First-principles data

Calculations on the 2H-AlP (10-10) surface (outermost layer AlP, subsurface AlP, from the bulk band edges) with DFT-HSE06 yield an ionization potential of 6.12 eV.
Calculations on the (103) surface of CuBS2 (I-42d) (ending in S over B, from the bulk band edges) with DFT-r2SCAN yield an ionization potential of 6.14 eV.
Calculations on the La7GdO12 (101) surface (I2_12_12_1) (outermost layer O, subsurface La3O3, from the bulk band edges) with DFT-r2SCAN yield an ionization potential of 4.42 eV.
Calculations on the (110) face of YAP (YAlO3) (outermost layer O, subsurface half a plane of O and Y, from the bulk band edges) with DFT-HSE06 yield an ionization potential of 7.72 eV.
With DFT-HSE06, we obtain for the NbCl4 (001) surface (C2/m) (outermost layer 2 Cl, subsurface Cl, from the bulk band edges) an ionization potential of 7.31 eV.
Calculations on the α-WO3 (001) surface (P4/ncc) (outermost layer half a plane of O, subsurface W, 4 O, W and 2 O, from the bulk band edges) with DFT-HSE06 yield an ionization potential of 9.05 eV.
With DFT-HSE06, we obtain for the trirutile MgSb2O6 (101) surface (outermost layer half a plane of O, subsurface half a plane of Mg, half a plane of O and O, from the bulk band edges) an ionization potential of 8.57 eV.
Calculations on the (013) surface of Ag2MgFeF7 (Imma) (ending in 2 F over F, from the bulk band edges) with DFT-HSE06 yield an ionization potential of 7.54 eV.
Calculations on the AgGaGeO4 (112) surface (I-4) (outermost layer half a plane of O, subsurface 2 O and AgGaGe, from the bulk band edges) with DFT-r2SCAN yield an ionization potential of 7.31 eV.
With DFT-HSE06, we obtain for the BaCu2SnSeS3 (110) surface (P1) (outermost layer S, subsurface S and Cu, from the bulk band edges) an ionization potential of 5.92 eV.
Calculations on the BiTeSe (10-1) surface (C2/m) (outermost layer Te, subsurface Bi, from the bulk band edges) with DFT-HSE06 yield an ionization potential of 5.08 eV.
Calculations on the beta-AgVO3 (010) surface (Cm) (outermost layer AgVO3, subsurface AgVO3, from the bulk band edges) with DFT-r2SCAN yield an ionization potential of 6.69 eV.
Calculations on the (100) surface of Ta2O5 (Pmmn) (ending in Ta2O5 over Ta2O5, from the bulk band edges) with DFT-r2SCAN yield an ionization potential of 6.95 eV.
With DFT-HSE06, we obtain for the KMnF4·H2O (101) surface (C2/c) (outermost layer K, subsurface FH, from the bulk band edges) an ionization potential of 7.14 eV.
Calculations on the zinc blende MgS (100) surface (outermost layer half a plane of Mg, subsurface S, from the bulk band edges) with DFT-HSE06 yield an ionization potential of 6.15 eV.
Calculations on the calcium ferrite-type CaAl2O4 (100) surface (outermost layer Ca, subsurface O, from the bulk band edges) with DFT-r2SCAN yield an ionization potential of 4.95 eV.
Calculations on the La3AlO6 (010) surface (Cmc2_1) (outermost layer 2 O, subsurface O, from the bulk band edges) with DFT-r2SCAN yield an ionization potential of 5.70 eV.
With r²SCAN+U, we obtain for the SrMgCoF6 (10-11) surface (P-31c) (outermost layer F, subsurface F and Co, from the bulk band edges) an ionization potential of 6.32 eV.
Calculations on the (001) surface of Ag2B2Se3S (C2) (ending in Ag over Se, from the bulk band edges) with DFT-r2SCAN yield an ionization potential of 5.02 eV.
Calculations on the K3CeP2S8 (100) surface (P2_1/c) (outermost layer P, subsurface 2 S, from the bulk band edges) with r²SCAN+rVV10 yield an ionization potential of 4.71 eV.
With DFT-HSE06, we obtain for the (010) surface of ZnInGaO4 (Cmcm) (ending in 2 O over ZnGa, from the bulk band edges) an ionization potential of 9.24 eV.
With DFT-HSE06, we obtain for the CaPdTeO6 (10-10) surface (P-31c) (outermost layer Pd (out of PdTe), subsurface half a plane of O, half a plane of O, Te (out of PdTe) and Ca2O4, from the bulk band edges) an ionization potential of 7.04 eV.
Calculations on the Ba2MoO5 (01-1) surface (P1) (outermost layer O (out of BaO), subsurface O, MoO, Ba (out of BaO) and O, from the bulk band edges) with DFT-HSE06 yield an ionization potential of 5.89 eV.
Calculations on the Cu2O (010) surface (Cmcm) (outermost layer Cu, subsurface O, from the bulk band edges) with DFT-HSE06 yield an ionization potential of 5.19 eV. Experimentally, Cu2O (Pn-3m) has an ionisation energy of 5.15 eV (photoemission threshold).